DFT results

crystal; space group; system; experiment; method; remark; ΔEf [eV per atom]
AgAl2Au3Hg2Sc8; Cm; -; -; HSE; -; -0.61
AsP; C2/m; nanosheet, 1-layer-thick film; -; GGA-PBEsol; doubtful: it includes the strain energy of another functional's geometry; 0.13
BaSnSrTe3; C2; -; -; HSE; -; -1.38
Ru5Ta; P-62m; -; -; MACE-MPA-0 (machine-learned potential); -; -0.10
In5NiPd6; Immm; -; -; BEEF-vdW; doubtful: it includes the strain energy of another functional's geometry; -0.38
Hf2Zr4Si3; Amm2; -; -; HSE; -; -0.82
CoAsS (cobalt sulfarsenide); P213; -; -; MACE-MPA-0 (machine-learned potential); -; -0.44
CdSn4Se5; I4/m; -; -; TM; doubtful: it includes the strain energy of another functional's geometry; -0.45
Ca3Cd4; Immm; -; -; optB88-vdW; -; -0.39
AgMg4SrZn2; R-3m; -; -; GGA-PBEsol; -; -0.08
AlIn2Ir4Sn3; P2/m; -; -; PBEsol+SOC; doubtful: it includes the strain energy of another functional's geometry; -0.26
AuSn; Pm-3m; -; AuSn (hexagonal, P63/mmc): formation enthalpy = -30.5 kJ/mol (298 K); r²SCAN; -; 0.08